Simulation summary

crystal & symmetry & case & functional & remark & result \\
\hline
SrRh2Sn2 & P4/nmm, #129 & neutral strontium vacancy, 30-atom cell, from the pure elements & r²SCAN & - & energy of formation 3.52 eV \\
SrCaAuO2Cl & P2/m, #10 & - & HLE17 & - & calculated bandgap energy 4.07 eV \\
HfTaS2Se2 & Cm, #8 & substitutional arsenic on the selenium site (next to 3 Ta), 1 in 12 & r2SCAN+D3(BJ) & - & substitution energy 1.15 eV \\
TiNi2Si2 & I4/mmm & Al substituting for Si, 10% Al & SCAN+rVV10 & - & DOS near EF (about ±0.4 eV) 0.672 states/eV per atom \\
Au9Cu8Ag & Cm & far pair & r²SCAN & - & DOS near EF (about ±0.4 eV) 0.294 states/eV per atom \\
TaW3S8 & Imm2, #44 & substitutional arsenic on the sulfur site (site 4 of 4), 1 in 16 & r2SCAN+D3(BJ) & - & cell length a 3.211 Å; length of lattice vector b 24.71 Å; unit cell dimension c 5.567 Å; average nearest-neighbor distance at the 3-coordinate dopant site 2.556 Å; ΔV/V (per-atom volumes) 0.738 % \\
MgTlO6I & P312, #149 & (11-20) surface plane, 10.4 Å film & r²SCAN & - & average nearest-neighbor distance ⟨dNN⟩ 1.901 Å; slab thickness d between the centres of the outermost atoms 10.53 Å; separation of the closest pair of atoms 1.781 Å \\
Cd3Zn3SSe5 & P3m1, #156 & neutral selenium vacancy (site 2 of 5), 36-atom cell, from the pure elements & HSE & doubtful: it includes the strain energy of another functional's geometry & energy of formation 3.33 eV \\
CoNiW2P4 & P-3m1, #164 & - & r²SCAN & - & cell volume per atom 13.2 Å³/atom \\
Hf2O & Pnnm, #58 & - & TM & - & DOS near EF (about ±0.2 eV) 0.291 states/eV per atom \\
MgCdZn2Te4 & Amm2, #38 & substitutional gallium on the zinc site, 1 in 8 & HSE & doubtful: it includes the strain energy of another functional's geometry & substitution energy 1.34 eV \\
Hf2PtNiSi2 & R3m, #160 & - & MACE-MPA-0 (machine-learned potential) & - & bulk modulus B 169 GPa \\
In4Al2P5As & Pmm2 & Ga substituting for Al (site 1 of 2), 1 in 4 & HSE & doubtful: it includes the strain energy of another functional's geometry & substitution energy 0.48 eV \\
NdIrP & I4_1md, #109 & - & HSE & - & total magnetic moment per atom 1.03 Bohr magnetons per atom \\
RbNa2TaSe4 & I-42m, #121 & (1 0 0) surface plane, 3.8 Å film & HSE & - & average nearest-neighbor distance ⟨dNN⟩ 2.656 Å; slab thickness d between the centres of the outermost atoms 2.726 Å; separation of the closest pair of atoms 2.411 Å \\
Fe2Al & I4/mmm, #139 & (1 0 0) surface plane, 7.2 Å film & rMS-RPBEl & - & E_vac − EF 3.77 eV \\
V3W3Ge2 & R32, #155 & (10-10) surface plane, 7.9 Å film & r²SCAN & - & E_surf 2.73 J/m2 \\
CaNi2SiAs & I4mm & neutral Ni vacancy, 25-atom cell & r²SCAN & - & average outward displacement of the defect's nearest neighbors -0.030 Å; largest atomic shift in the host crystal 0.068 Å \\
Ir4Co6AgRh & Fmm2, #42 & - & r²SCAN & doubtful: it includes the strain energy of another functional's geometry & mixing enthalpy with respect to Pmm2 Ir2Co3Ag and Pmm2 Ir2Co3Rh 12.16 meV atom⁻¹ \\
Mo3MnAl2C2 & P3m1, #156 & - & PET-OMat-S (machine-learned potential) & without LO-TO splitting & highest-frequency Γ mode without LO–TO splitting 620 cm-1 \\
Zr2MoAu & P4/mmm, #123 & - & GGA-PBEsol & - & DOS near EF (about ±0.4 eV) 0.779 states/eV per atom \\
Ca6Si2SO & C2/m, #12 & - & GGA-PBEsol & - & hole effective mass mh* harmonically averaged over directions 0.199 m0; Hill-averaged shear modulus GH 23.11 GPa; Young's modulus (Voigt–Reuss–Hill average) 60.28 GPa; highest Gamma-point phonon wavenumber of the calculated cell 347.2 cm-1; Poisson's ratio (Hill) 0.304; polycrystalline longitudinal sound velocity 5.827 km s⁻¹ \\
3R-silver gallium oxide & - & substitutional iron on the gallium site, 1 in 13 & r²SCAN & - & cell length a 2.988 Å; unit cell dimension c 18.63 Å; average nearest-neighbor distance at the 6-coordinate dopant site 2.028 Å; ΔV/V (per-atom volumes) 0.307 % \\
YPt2Al3 & P-3m1, #164 & substitutional tin on the aluminum site, 1 in 27 & optB86b-vdW & doubtful: it includes the strain energy of another functional's geometry & substitution energy 1.00 eV \\
NaGaO2 & I-42d & (110) surface, 7.3 Å film & MS1 & doubtful: it includes the strain energy of another functional's geometry & E_surf 1.12 J/m2 \\
SrPd4Bi2 & P4_2/mnm, #136 & - & PET-OMat-S (machine-learned potential) & - & formation energy -0.44 eV per atom \\
Ba2Ru2AsP & Imma, #74 & - & BEEF-vdW & doubtful: it includes the strain energy of another functional's geometry & formation energy -0.74 eV per atom \\
Y5GeTe4 & I4/m, #87 & (0 0 1) surface plane, 12.0 Å film & GGA-PBEsol & - & E_surf 0.51 J/m2 \\
Ga2AlAs3 & Cc, #9 & substitutional tellurium on the arsenic site (site 3 of 3), 1 in 24 & HSE & - & calculated largest Eg near the Fermi energy 1.659 eV; calculated E_LUMO − E_HOMO 0.000 eV \\
Pt2B & Fddd, #70 & neutral hydrogen in an interstitial position, 24-atom cell, B-rich & GGA-PBEsol & - & energy of formation 0.44 eV \\
Li2Ta3N5 & C2/m, #12 & (1 1 0) surface plane, 7.7 Å film & HSE & - & calculated bandgap energy 0.39 eV \\
LaAgAsF & - & (100)-oriented film, about 8 Å thick (on the ordered crystal's own axes), with Cl for the outermost F & r²SCAN & - & CBM depth below vacuum 4.11 eV \\